First-principles data

In₂CrF₆ [P-1] by HSE06 → sizes of the largest moments within atomic spheres (Cr) 3.09 μB
Sr3Ga2Al [P21/c] by r2SCAN → volume 30.4 Å³/atom
KAs4O6I [P6/mmm] by r2SCAN+rVV10 → electron mass (in the ab plane) 0.55 m_e, electron mass (along c) 1.1 m_e
ordered In₀.₇₅Ga₁.₂₅O₃ [Ia-3d] by r2SCAN → electrons per atom (filled shells, In 5s) 0.6, band centre from the valence band top (filled shells, In 5s) -4.41 eV, electrons per atom (filled shells, In 5p) 0.7, band centre from the valence band top (filled shells, In 5p) -2.74 eV, electrons per atom (filled shells, Ga 4s) 0.5, band centre from the valence band top (filled shells, Ga 4s) -5.21 eV
Cu₂CoGeSe₄ [Pmn2₁] by r2SCAN → energy above hull 20 meV/atom, cohesive energy 3.62 eV/atom, density 5.58 g/cm³; vs experiment: Cu2CoGeSe4 (orthorhombic): density 5.58 g/cm³ (X-ray density)
CsReCl₆ [C2/c] by r2SCAN+rVV10 → resistivity times mean free path along worst axis 315 ×10⁻¹⁶ Ω m², spin polarisation of current 100 %
Cs₃RbMn₂Cl₈ [P-3m1] by r2SCAN+U+rVV10 → energy above hull 82 meV/atom, density 2.98 g/cm³
WCoP₂ [P6₃/mmc] by r2SCAN → colour CIELAB (L*) 73, colour CIELAB (a*) 6, colour CIELAB (b*) -2, colour CIELAB (C*) 6